Computed values

* trigonal Al1 In5 P4 Sb2 (P3m1, no. 156): DFT-r2SCAN lowest optical phonon at the zone centre (negative if imaginary) 26.51 cm⁻¹